Computed values

PBEsol on HSE06 geometries predicts that B on C's site next to a vacancy of C in 4H-SiC (P63mc) (4H polytype, charge 0, spin 1/2, on the quasi-cubic site of C and the quasi-cubic site of C, about C1 symmetry, nucleus: Si with 3 C at 1.85 to 1.91 Å, with the most spin) has a Voronoi atomic spin population ρ of 0.189 electrons.
PBEsol on HSE06 geometries predicts that a pair made of Li in an interstitial position and a single vacancy in diamond cubic Si (Fd-3m) (charge +1, spin 1, about Cs symmetry, nucleus: Si with 4 Si at 2.35 to 2.36 Å, 3.66 Å from the atom with the most spin, mean of 2 alike) has a Voronoi atomic spin population ρ of 0.032 electrons.